Formula & Symmetry & System & Method & Surface energy [J/m2] \\
\hline
ZrCuGa (110) surface & F-43m, no. 216 & 10.5 Å thin film & r²SCAN+rVV10 & 2.31 \\